Computed values

Compound & Case & Theory & Bader charge of F (ground state) [e] \\
\hline
m-hafnium oxide & complex of F in an interstitial position and Hf-site Zr, charge -1, atom: F with 2 Hf at 2.15 to 2.29 Å, 6 O at 2.26 to 2.58 Å and 1 Zr at 2.43 Å, part of the defect & DFT-r2SCAN & -0.80 \\